First-principles data

Q: What does r2SCAN+SOC give for the (010) surface of Sc3SbSe2 in C2/c (11.7 Å film)?
A: The work function φ is 3.71 eV.

Task: estimate the MVS result for the (100) surface of Ti5Te in Cmmm (8.1 Å film).
Answer: work function φ 3.85 eV